First-principles data

Task: estimate the r2SCAN meta-GGA result for (111) cleavage through a layer of substitutional Cr on Rh sites in rhodium (Rh) in Fm-3m (4.0 Cr atoms/nm² (1 per 4 primitive surface cells), charge-neutral supercell, cleaved between atomic layers 2.19 Å apart) (remark: not checked against measurements; r2SCAN probably overstates the clean faces' magnetism).
Answer: change in the rigid work of separation per Cr atom (from the pure crystal's) 0.08 eV, peak traction (in rigid separation) 34.1 GPa and relative change in the peak traction (from the pure crystal's) -1.2 %